silver magnesium gallium selenide Ag2MgGaSe4 (space group I-4) by r2SCAN+rVV10 → volume 25.2 Å³ per atom
strontium magnesium tin chloride SrMgSn2Cl8 (space group P2/m) by r2SCAN+rVV10 → magnitude of the Mg quadrupole coupling constant 0.795 MHz, maximum magnesium nuclear quadrupole resonance (NQR) frequency 0.211 MHz, EFG V_zz (Sn) 1.21 ×10²¹ V/m², tin electric field gradient (EFG) asymmetry parameter 0.80
intermetallic La3Ru2Ga4 (space group C2/m) by r2SCAN → shortest Ru–Ga bond length 2.47 Å, shortest La–Ru bond length 2.94 Å, shortest La–Ga bond length 3.22 Å
K2PaUS6 (space group P4/mmm) by HSE06 → calculated band gap 1.70 eV